DFT results

YPdZn (#62), r2SCAN-relaxed structure, b < a < c
functional: HSE06
resistivity–mean free path product for transport along a, constant-λ approximation: 16.0 ×10⁻¹⁶ Ω m²
b-axis ρ₀λ figure of merit in the constant-mean-free-path approximation: 10.2 ×10⁻¹⁶ Ω m²
(ρ₀λ)_c, constant mean free path: 38.7 ×10⁻¹⁶ Ω m²
resistivity-mean free path product ρλ in the constant-λ approximation (from the orientationally averaged conductivity): 16.1 ×10⁻¹⁶ Ω m²

amorphous In-Ga-Zn oxide (In:Ga:Zn = 1:2:1), O atom (bonded to 2 Ga and 1 Zn; to 2 Ga and 2 Zn without the defect; 3.03 Å from the defect) at an O vacancy (charge 0; the missing O was bonded to 1 In, 2 Ga and 1 Zn; nearest metals In at 1.4 Å, Ga at 1.8 Å, Zn at 2.5 Å, Ga at 2.5 Å and Ga at 3.5 Å)
functional: r2SCAN
remark: not checked against measurements; a learned potential made the glass; with the core hole its sign may differ
initial-state O 1s core-level binding energy shift relative to the O average in the defect-free film: -0.05 eV
initial-state O 1s core-level shift (CLS) from the same atom's binding energy in the pristine structure: -0.06 eV

amorphous 10:1:1 indium-gallium-zinc oxide, O atom (bonded to 3 In at 2.07 to 2.26 Å), quenched sample no. 1, free of defects
functional: LAK on r²SCAN geometries
remark: such values missed their lab check; a learned potential made the glass
¹⁷O C_Q: 2.27 MHz

zinc blende Ga0.75Sc0.25N with B on 16.7% of the cation sites, stress-free, one quasi-random Ga28Sc12B8N48 cell
functional: r²SCAN+rVV10
Q_Bader(Ga), mean: 1.61 e
Q_Bader(Sc), mean: 1.87 e
Q_Bader(B), mean: 2.24 e
Q_Bader(N), mean: -1.78 e

OH- and NH-terminated β-Si3N4(0001) (6.0 OH/nm², 6.0 NH/nm²), inhibitor layer of bis(dimethylamino)dimethylsilane (bound by SiMe2(NMe2)2 + H* → SiC4H12N* + C2H7N), slab cell with a surface area of 1.50 nm²
functional: r²SCAN+rVV10
remark: this method missed its lab check on layers' densities and losses; the slab has a lower form
saturation uptake per unit area, until sites run out or further molecules gain over 0.6 eV less than the first: 2.0 molecules per nm²

CH2CHC(O)CHCCC adsorbed on Ir(211)
functional: rev-vdW-DF2
remark: this method missed its lab check
ΔE_form with CH4, H2O and H2 gases as the energy reference: 7.09 eV

hcp Ti(0001) / C54 TiSi2(001) junction, lowermost crystal listed first, lattice-matched at 19:7 surface cells with up to 0.9% strain, close-packed rows rotated in plane by 11° from the preceding crystal's, axes a, b, c in order of increasing length
functional: LDA + Landauer transport
remark: the same calculation in r2SCAN missed its lab check on sharp joins of pure metals; an idealized interface; may not be converged; its magnetic state is unsure
ASR (area-specific resistance): 3.43 fΩ m²
mean probability of electron backscattering into the lower Ti for incidence from that side: 72.9 %
mean electron reflection probability for incidence from the upper TiSi2: 62.6 %
ballistic Landauer conductance per unit area: 0.1972 ×10¹⁵ S/m²

barium interstitial in hydrogenated SiCN glass, 39 at.% hydrogen, q = 0, ensemble mean over amorphous models, lowest-energy site in each
functional: HSE06 on r²SCAN geometries
remark: not checked against measurements; the glass is a bond-switching model
E_sol vs. isolated Ba atom: -2.62 eV

aqueous C6H21N4³⁺, singlet, protonated at amine N ×3; ligand, in any protonation state: triethylenetetramine
functional: B3LYP-D4/C-PCM with 12 explicit outer waters
avg. no. of H-bonds donated to outer H₂O: 6.3
mean number of H-bonds accepted by the solute from the outer waters: 0.0

gaseous PMe2(OEt)
functional: PBE0-D3(BJ)
dipole moment μ: 0.38 D
ε_HOMO: -6.40 eV
computed H-L gap: 6.29 eV
zero-point vibrational correction: 383.7 kJ mol⁻¹
standard absolute molar entropy, 298 K: 383 J/(mol K)
harmonic IR peak position of the most intense band: 1134 cm⁻¹

reaction Ru(Cp)* + H* → Ru* + CpH* on Ru(0001)
functional: optB88-vdW//rev-vdW-DF2
remark: this method puts whole depositions too far uphill
reaction energy at infinite separation of the adsorbed species: 0.69 eV

rhombohedral LaAlO3 (#167), point defect Cl_O, under the most favourable growth conditions for the dopant, Δμ_Cl = -3.44 eV and Δμ_O = -5.45 eV relative to the elemental phases
functional: r²SCAN with HSE06 band edges
remark: not converged with the cell's size; not checked against measurements
defect formation energy of the +1 charge state for EF at the valence band edge: -0.31 eV
defect formation energy E^f for a mid-gap Fermi level: 2.35 eV

a 2-atom Re cluster on Si(111), with one H on each top Si atom, lowest form found, including any reaction with the surface
functional: r²SCAN+rVV10
remark: this method missed its lab check; it reacts with the surface, and a lower structure may well be missing
cluster binding energy per atom vs. separated adatoms on the surface (positive = bound): 0.24 eV
formation energy per atom relative to the bulk metal: 3.29 eV
Eb/n relative to isolated gas-phase atoms (positive = bound): 4.67 eV

the reaction SiH3CH3* → SiH2CH3* + H* on Si-terminated C49-TiSi2(021) (axes a < c < b)
functional: RPBE//rev-vdW-DF2
remark: DFT didn't follow the whole path
ETS relative to the gas-phase reactant: 0.49 eV

amorphous In-Zn-O with In:Zn = 1:3, O atom (bonded to 2 In and 2 Zn at 1.99 to 2.46 Å), quenched sample no. 2, free of defects
functional: r²SCAN with semicore states
remark: such values missed their lab check; a learned potential made the glass
¹⁷O C_Q: 1.64 MHz

Sn-doped CaTiO3 perovskite (1 Sn replacing Ti per 8 f.u.), stress-free, space group P1, pseudocubic axes a ≤ b ≤ c
functional: LDA
remark: the same calculation in r2SCAN+rVV10 missed its lab check; functionals disagree on how polar it is
soft-mode wavenumber along a: 57 cm⁻¹
wavenumber of the soft transverse optical phonon polarised along b: 22 cm⁻¹
c-axis soft-mode frequency: 22 cm⁻¹
soft-mode dielectric strength normalised to the sum over all polar phonons (E ∥ a): 0.25
soft-mode share of the b-axis lattice permittivity: 0.57
soft-mode fraction of the ionic dielectric constant along c: 0.88

bare (110) face of molybdenum, reaction InMe3 → InMe2* + Me* (InMe3 = trimethylindium) at a full inhibitor layer of butanethiol (bound by BuSH → C4H9S* + ½ H2; 5.9 per nm²), less one molecule per cell,, 1.54 nm² supercell, gas pressure 10 Pa
functional: transition-state theory on rev-vdW-DF2//r²SCAN+rVV10
remark: not checked against measurements; from a constrained structure, not a true saddle; other bonds change too; the inhibitors move aside, over an unknown barrier; the top may be a constrained point on the way into the layer; with estimated vibrations
log10 kr (reverse reaction, kr in s⁻¹) at 250 °C: -3.5

reaction Ru(EtCp)2(g) + 1/2 Si2H6(g) → RuSi(s) + 2 cyclo[C(CHCH3)CHCHCHCH](g) + 5/2 H2(g)
functional: r²SCAN+rVV10//rev-vdW-DF2
remark: this method missed its lab check, putting depositions too far uphill
ΔE_elec of reaction: 1.27 eV
reaction free energy ΔG(T = 200 °C, pi = 1 bar for each gas): -1.17 eV
reaction free energy ΔG(T = 300 °C, pi = 1 bar for each gas): -1.60 eV
reaction free energy ΔG(T = 400 °C, pi = 1 bar for each gas): -2.03 eV

TiCuGe (#62), r2SCAN-relaxed structure, b < a < c
functional: r2SCAN
average carrier speed at the Fermi level: 2.53 ×10⁵ m/s

CH3-terminated amorphous SiO2 (4.1 Si-CH3 nm⁻²), C atom (bonded to H, C and N; one of 2 alike) of intact adsorbed 1,3-dimethylimidazol-2-ylidene, adsorbed at a surface density of 0.69 × 10¹⁴ per cm²
functional: PBEsol ΔSCF on r²SCAN+rVV10 geometries
remark: its lab check passed, but had no case like this; one small patch, and a learned potential made the glass
C 1s XPS binding energy referred to the vacuum level of the surface before adsorption and calibrated to a single measured peak: 291.38 eV

Br-adsorbed RuAl(110) (θ = 12.0 Br/nm², initially adsorbate-free surface), reaction Br(g) → Br(surface), A = 1.00 nm² per surface cell
functional: rev-vdW-DF2//r²SCAN+rVV10
remark: r2SCAN+rVV10 missed its lab check; a rebuilt layer, which a real surface needn't reach; r2SCAN+rVV10's magnetism here may be an artefact
average reaction energy from zero to this coverage: -2.84 eV

(O2)_i in a-InZnO (In:Zn = 5:1), at a void-edge site hosting molecular O2 (S = 1) at q = 0, neither O coordinated to a metal
functional: HISS
remark: a learned potential made the glass; not checked against measurements, and a related check on crystals missed; one site in one model; includes a lasting rearrangement of the glass
defect correlation energy U_eff: 0.02 eV

SiO2/GaN stack with interfaces on the polar GaN faces, Ga atom (bonded to 3 N at 1.87 to 1.89 Å; 1.0 Å into the GaN from the interface at the Ga face (0001) of GaN) in a stack
functional: HSE06 ΔSCF
remark: atoms' shifts narrowly missed their lab check; one small model of the interface
Ga 2p core-level shift with respect to the mean binding energy in the GaN interior: 0.92 eV

reaction HF + [Si(O)(OH)2(OSiH3)]⁻ → SiH3(OH) + [Si(O)F(OH)2]⁻ in aqueous solution, 1 M undissociated species in pure water, implicit solvent only
functional: r²SCAN-D4/SMD//B3LYP-D4
remark: checked against only a few measurements; the continuum hydrates HF too weakly; continuum solvation is poor at so high a charge
Gibbs free energy of reaction at 25 °C: -44.6 kJ mol⁻¹

cleavage of the Si-N bond in Si(NH2)2(OH)-NHSiH3 (Si3N4 cluster model) by aqueous F⁻ in the presence of NH4⁺, 1 M pre-complexed etchant, +3 explicit H2O, associative route
functional: PBE0-D3(BJ)/SMD//B3LYP-D4
remark: this method missed its lab check; the change with temperature is unreliable; probably overstates the barrier, as another protonated group would leave first; ωB97M-V's Si-N barriers are far below those from measured etch rates
log10 of the per-bond transition state theory rate in s⁻¹ at 80 °C with 1 M preformed etchant complex: 4.6

WCl5 on hydroxylated α-Al2O3(0001) with 15.3 bridging OH per nm², non-dissociative adsorption, θ = 0.73 nm⁻²
functional: r²SCAN+rVV10
remark: at best metastable, as a reacted form is lower in r2SCAN+rVV10; a bond of the surface opens
substrate deformation energy E_def,sub: 1.92 eV
ΔE_def of the adsorbate: 1.10 eV
interaction energy of the strained adsorbate and surface in the distortion/interaction analysis: -4.31 eV
Ec^nl contribution to E_ads: -0.53 eV
zero-point energy change upon adsorption (ΔZPE): 0.02 eV
highest normal-mode wavenumber of the adsorbate in the harmonic approximation: 382 cm⁻¹

6-atom Co cluster on the bare GaN(10-10) surface, no reaction with the surface
functional: r²SCAN+rVV10
remark: this method missed its lab check; the flat form isn't level
energy of the heaped or upright form less the flat-lying form: 0.10 eV

transition state for the gas-phase protolysis reaction SiH(CH3)3 + CH3OH → Si(CH3)3(OCH3) + H2, singlet-state reaction
functional: ωB97X-D3(BJ)
imaginary frequency ν‡ (absolute value): 895 cm⁻¹
Si–H distance for the extra bond between the two reactants: 1.99 Å
Mayer bond order of the additional Si–H bond between the two reactants: 0.16
q_Hirshfeld (first reactant fragment): -0.11 e

reaction AlCpCl* → AlCl* + (Cp)* on Al/Rh-terminated RhAl(110)
functional: RPBE//rev-vdW-DF2
remark: this method puts whole depositions too far uphill
reaction energy at infinite separation of the adsorbed species: -0.11 eV

Pd7Se2 (P21/c), r2SCAN structure, axes b < a < c
functional: LAK + Boltzmann transport with a constant mean free path
remark: the same calculation in r2SCAN missed its lab check; the mean Hall coefficient's sign depends on the scattering that is assumed
low-field ordinary Hall constant at 295 K, averaged over field directions (positive if hole-like): -0.118 ×10⁻¹⁰ m³/C

baddeleyite (ZrO2), (Cl_O + N_O) complex, C1-symmetric defect at the 3-fold O site, q = +3
functional: PBEsol at r²SCAN's lattice
bond length r(N–O) in the defect centre: 1.373 Å

reaction TaCl2Br(g) + e⁻ → TaCl2(g) + Br⁻(g)
functional: B2GP-PLYP-D3(BJ)//ωB97X-D3(BJ)
remark: not checked against measurements; a ground state's spin is unsure
Eth (thermochemical, 0 K): 0.89 eV